reaction MoCp2Cl2(g) + 5/4 NH3(g) → Mo(s) + 7/4 CpH(g) + 5/4 HCN(g) + 2 HCl(g) / rev-vdW-DF2 (remark: this method missed its lab check, putting depositions too far uphill) / ΔE$_{rxn}$ (electronic) 3.72 eV / reaction free energy at 200 °C with each gas at 1 bar 1.18 eV / reaction free energy at 300 °C with each gas at 1 bar 0.74 eV / reaction free energy at 400 °C with each gas at 1 bar 0.30 eV